DFT results

r²SCAN+rVV10 gives SnYCsI6 (space group P312) a mean Bader charge (Cs) of 0.84 e, a mean Bader charge (Y) of 1.98 e, a mean Bader charge (Sn) of 1.01 e and a mean Bader charge (I) of -0.64 e.
DFT (r2SCAN) gives ScPt2O6 (space group P-31m) a mean Bader charge (Pt) of 1.76 e, a mean Bader charge (Sc) of 2.17 e and a mean Bader charge (O) of -0.95 e.
DFT (r2SCAN) predicts that Ga2PtNiLa (space group P4/nmm) has a mean Bader charge (La) of 1.62 e, a mean Bader charge (Ni) of -0.53 e, a mean Bader charge (Pt) of -1.51 e and a mean Bader charge (Ga) of 0.21 e.
r²SCAN+U predicts that U2RaRb2O7 (space group I4/mmm) has a mean Bader charge (Rb) of 0.85 e, a mean Bader charge (Ra) of 1.62 e, a mean Bader charge (U) of 2.78 e and a mean Bader charge (O) of -1.27 e.